L12 TiAl3 by mBEEF => calculated energy gap 0.0 eV; vs experiment: TiAl3 (phase not stated): band gap = 0 eV (metallic, no gap)
K2Cd2STeSe in Cm, +0.75% biaxial strain in the (001) plane by DFT-HSE06 => calculated energy gap 2.2 eV
Ga6N2P3As in #8 by DFT (LDA) => calculated energy gap 0.0 eV
Ga3PAs2 in #71 by rVV10 => calculated energy gap 0.0 eV
InAl4PSb4 in I-4 by DFT-HSE06 => calculated energy gap 1.8 eV
cubic NO2 in Im-3 by CAM-B3LYP => calculated energy gap 7.6 eV
Hf2Co2Zn in #71 by SOGGA => calculated energy gap 0.0 eV
BiSb3As4Te4 in #8 by optB88-vdW => calculated energy gap 0.0 eV
In2Ga3Al3As8 in #156 by GW (G0W0 from HSE06) => calculated energy gap 1.5 eV
Fe2TlTe3 in #63, parallel spins by DFT-HSE06 => calculated energy gap 0.0 eV
HfTa3Si2C6 in P3m1 by LAK => calculated energy gap 0.0 eV
MgLi2SiTe4 in #121 by PBE0 => calculated energy gap 3.0 eV